Computed values

gaseous Mo(CO)4(SMe2), name: tetracarbonyl(dimethyl sulfide)molybdenum by PBE0-D3(BJ)//ωB97X-D3(BJ) (remark: not checked against measurements) -> VIE 7.58 eV, first adiabatic ionization energy 7.31 eV, vertical electron affinity 1.11 eV, EA_adiab 1.30 eV, vertical detachment energy (VDE) of the anion 1.56 eV
boron–oxygen neutral-atom pair in isolation, pair energy minus the sum of the isolated-atom energies, lowest state found by scalar-relativistic PBE0 (remark: not checked against measurements) -> V(r = 0.25 Å) 628.4 eV, V(r = 0.3 Å) 421.8 eV, V(r = 0.35 Å) 298.6 eV, V(r = 0.4 Å) 221.1 eV, V(r = 0.45 Å) 168.3 eV, V(r = 0.5 Å) 126.7 eV
amorphous mixed oxide of indium, gallium and zinc in the atomic proportions 1:2:1, O atom (bonded to 3 Ga; 3.21 Å from the defect) at an O vacancy (charge 0; the missing O was bonded to 1 In, 2 Ga and 1 Zn; nearest metals In at 1.4 Å, Ga at 1.8 Å, Zn at 2.5 Å, Ga at 2.5 Å and Ga at 3.5 Å) by r2SCAN (remark: not checked against measurements; a learned potential made the glass; with the core hole its sign may differ) -> initial-state O 1s core-level binding energy shift relative to the O average in the defect-free film 0.01 eV, ΔEB(O 1s, initial state) with respect to the same site in the defect-free cell -0.11 eV
rutile TiO₂, C2 film, (100) orientation, epitaxially clamped to MoO₂, axes of the rutile aristotype by LDA (remark: the same calculation in PBEsol on the r2SCAN+rVV10 structure missed its lab check; one mode may be slightly unstable) -> ion-clamped dielectric constant in the a direction 6.82, ion-clamped dielectric constant along b 7.23, high-frequency relative permittivity parallel to the c axis 8.86
orthorhombic Tl₂PdSe₂ in Pbam, after r2SCAN structural relaxation, unit cell with c < a < b by PBEsol + Boltzmann transport with a constant mean free path (remark: the same calculation in r2SCAN missed its lab check; without dispersion, so weakly bound layers or chains may lie too far apart; it has a gap, or nearly one, in some functional, so may be no metal; so anisotropic that a polycrystal's value can lie far from the mean) -> ordinary Hall coefficient R0 at 295 K in a weak field parallel to a (negative for electron-like carriers) -48.3 ×10⁻¹⁰ m³/C, ordinary low-field Hall coefficient RH for B ∥ b at 295 K (negative for electrons) -177 ×10⁻¹⁰ m³/C, weak-field ordinary Hall constant at 295 K for a c-axis field (positive if hole-like) -42.4 ×10⁻¹⁰ m³/C, direction-averaged ordinary low-field Hall coefficient RH at 295 K (negative for electrons) -89.2 ×10⁻¹⁰ m³/C
amorphous In-Zn-O with In:Zn = 1:3, Zn atom (bonded to 4 O at 1.92 to 2.08 Å), quenched structure 1, no defects by HSE06 on r²SCAN geometries (remark: such values missed their lab check; a learned potential made the glass) -> nuclear quadrupole coupling constant C_Q of ⁶⁷Zn 24.9 MHz
cubic TiN in Fm3̄m, free-standing (100) nanofilm (thickness 2.96 nm), decomposed using atomic-sphere projections, conduction along [011] at 300 K, film of 14 atomic planes by r2SCAN -> relative contribution of atomic layer 1 from the top (titanium and nitrogen) to the ballistic conductance 6.8 %, relative contribution of atomic layer 2 from the top (titanium and nitrogen) to the ballistic conductance 8.0 %, relative contribution of atomic layer 3 from the top (titanium and nitrogen) to the ballistic conductance 6.9 %, relative contribution of atomic layer 4 from the top (titanium and nitrogen) to the ballistic conductance 7.0 %, relative contribution of atomic layer 5 from the top (titanium and nitrogen) to the ballistic conductance 7.2 %, relative contribution of atomic layer 6 from the top (titanium and nitrogen) to the ballistic conductance 6.9 %
gaseous SnCl3(NHMe), name: trichloro(methylamido)tin by ωB97X-D3(BJ) -> ∠(Cl–Sn–N)_max 114 °
the reactant complex of the gas-phase abstraction Mo(N(CH3)2)4 + H → Mo(CH3NCH2)(N(CH3)2)3 + H2, doublet by ωB97X-D3(BJ) -> ΔS(298 K, 1 bar) relative to separated reactants -98.8 J/(mol K), bond length d_Mo–H of the additional bond between the two reacting species 1.69 Å, Mo-H MBO (additional reactant–reactant bond) 0.93, sum of Hirshfeld atomic charges Σq over the fragment from reactant 1 0.12 e, integrated spin density on the atoms of reactant 1 0.99
Si, C-S pair (CSi–SSi), charge +1, spin 1/2, about C3v symmetry, nucleus: Si with 4 Si at 2.36 Å, 7.19 Å from the atom with the most spin, mean of 3 alike by r²SCAN on HSE06 geometries (remark: sensitive to the k-mesh; the isotropic part lacks core polarization) -> ²⁹Si isotropic hf coupling (Axx + Ayy + Azz)/3 -3.99 MHz, anisotropic HF interaction constant b for ²⁹Si (defined by A∥ = a + 2b) -0.91 MHz
gaseous SiMe2Br, name: bromodimethylsilicon by ωB97M-V//ωB97X-D3(BJ) (remark: not checked against measurements) -> VIE 7.66 eV, first adiabatic ionization energy 6.56 eV, vertical electron affinity 0.92 eV, EA_adiab 1.73 eV, vertical detachment energy (VDE) of the anion 2.37 eV
gaseous VO2⁻, triplet, anion of: vanadium dioxide by B2GP-PLYP-D3(BJ)//ωB97X-D3(BJ) (remark: the singlet is spin-contaminated, so the true gap is probably about twice this) -> Eel(S = 0) − Eel(S = 1) 0.18 eV
gaseous Si(NCO)2, name: bis(isocyanato)silicon by ωB97M-V without VV10//ωB97X-D3(BJ) -> permanent dipole moment 0.99 D
cubic Mo in Im3̄m, free-standing (100) nanofilm (thickness 0.63 nm), at 300 K, for charge transport in the [001] direction in a slab of 4 atomic planes by PBEsol on rescaled r²SCAN geometries (remark: not checked against measurements; functionals differ widely on its moments) -> width-normalised ballistic conductance for a chemical potential shift of -0.2 eV 11.4 G₀/nm, width-normalised ballistic conductance for a chemical potential shift of -0.1 eV 12.6 G₀/nm, width-normalised ballistic conductance for a chemical potential shift of +0.1 eV 9.30 G₀/nm, width-normalised ballistic conductance for a chemical potential shift of +0.2 eV 8.41 G₀/nm
Zr in P63/mmc, neutral Zr vacancy by PBEsol on r²SCAN geometries (remark: not checked against measurements) -> formation energy E_f 2.18 eV
amorphous In-Ga-O with In:Ga = 2:1, O atom (bonded to 2 In and 1 Ga; 2.53 Å from the defect) at an O vacancy holding one H (charge -1; as H on metal; the missing O was bonded to 3 In and 1 Ga; nearest metals In at 1.7 Å, Ga at 2.2 Å, In at 2.2 Å, Ga at 2.5 Å and Ga at 3.5 Å) by r2SCAN (remark: such values missed their lab check; a learned potential made the glass; metals trap two of the electrons, and in HSE06 such forms are almost never as stable as charge +1) -> ¹⁷O C_Q 5.65 MHz, electric-field-gradient (EFG) asymmetry η 0.49
amorphous mixed oxide of indium, gallium and zinc in the atomic proportions 3:2:1, O atom (neighbours Ga at 1.90 Å (which has 4 O), In at 2.14 Å (5 O), In at 2.19 Å (6 O); 3.43 Å from the defect) at an O vacancy (charge +1; the missing O was bonded to 1 In, 1 Ga and 2 Zn; nearest metals Ga at 1.9 Å, Zn at 2.2 Å, Zn at 2.2 Å, In at 2.4 Å and In at 3.5 Å) by HSE06 on r²SCAN geometries (remark: a learned potential made the glass; it may ionize in a larger cell; this form is never the stable one in HSE06) -> spin-up minus spin-down s-electron count in the atomic PAW sphere 0.009 electrons, p-projected spin density integrated over the atomic PAW sphere 0.072 electrons
polar orthorhombic (Pca21) Hf0.5Zr0.5O2 with Mg on 6.25% of the cation sites and compensating vacancies on 3.12% of the O sites, stress-free, one quasi-random Hf15Zr15Mg2O62 cell, lowest unconstrained path found for polarization reversal in 32 formula units by PBEsol (remark: not checked against measurements) -> ferroelectric switching barrier 23.9 meV per formula unit
(112̄6) twin boundary of WC-structured TaN by PBEsol (remark: not checked against measurements) -> separation energy 4.41 J/m^2
B-Nb₂O₅, Ta in an interstitial position (Taᵢ) by DD-RSH-CAM (remark: not converged with the cell's size; a lower state may be missing; spin-orbit coupling matters here, and is left out; less sure for a partly filled d or f shell; a charge may not be stable; the guest may have taken a host atom's site; this method missed its lab check) -> (1+/2+) thermodynamic transition level above the valence band edge 4.20 eV, (1+/2+) thermodynamic transition level below the conduction band edge 0.77 eV
CaF2-type PtAl₂(110) with a single adsorbed O atom per supercell, surface cell area 148 Å² by r²SCAN + Boltzmann transport (remark: this method missed its lab check on pure metals) -> fraction of drift momentum lost in surface scattering, 1 - p (0 if specular) 0.535, (ρ_film − ρ0)·t/2 for a thick film with two identical surfaces, averaged over current directions 7.78 μΩ cm nm, surface-scattering contribution to the resistivity–thickness product per surface, thick-film limit, current along [11̄0] 7.18 μΩ cm nm, surface-scattering contribution to the resistivity–thickness product per surface, thick-film limit, current along [001] 8.38 μΩ cm nm, diffuse electron scattering cross section per defect 25.3 Å², defect contribution to resistivity times film thickness, relative to the clean surface and normalized to 1 defect/nm² 3.68 μΩ cm nm
bare Cu(111) versus methylated amorphous SiO2 (a model of SiOCH), with 2.8 Si-CH3 and 1.4 OH per nm², initial uptake of bis(ethylcyclopentadienyl)ruthenium after the inhibitor trichloro(propyl)silane (100 Pa; a layer with a one-molecule gap in each cell wherever it stays), precursor at 10 Pa by transition-state theory on r²SCAN+rVV10 (no better than guessing on published processes) (remark: this method missed its lab check on sticking probabilities; first steps on ideal surfaces, not a film's selectivity; one patch of a glass that a learned potential made; the limits are for a further step that takes 1 s or no time; the slab may have a lower form; this approach missed its lab check on selectivity; uptake on Cu(111) may be too high; uptake on SiOCH may be too high) -> lower bound on log10 of the ratio of uptake rates, Cu(111) to SiOCH, at 150 °C 15.5, upper limit of log10(R_Cu(111)/R_SiOCH) for uptake at 150 °C 19.4
4H-SiC in P63mc, Cl on C's site, on the hexagonal site of C, net spin 0 μB at charge +3 and 1 μB at charge +2, in a metastable form at charge +3 by HSE06 (remark: other motions may carry the capture; the carrier moves to other atoms on the way, and a lower barrier may exist; such barriers missed their lab check, and real ones can be far lower) -> Marcus barrier for electron capture in charge state +3 0.41 eV
O vacancy near the SiO₂/4H-SiC(112̄0) interface, 2-coordinated site (all Si) in amorphous SiO₂, 2.0 Å away from interface 1 by HSE06 (remark: one site in one model; a metastable level; this method missed its lab check) -> (+2/+1) charge transition level above the VBM of 4H-SiC 0.06 eV, (+2/+1) level below EC of 4H-SiC 3.07 eV, (+2/+1) charge transition level above the VBM of amorphous SiO₂ 2.43 eV, energy from the +2/+1 transition level up to the amorphous SiO₂ CBM 5.05 eV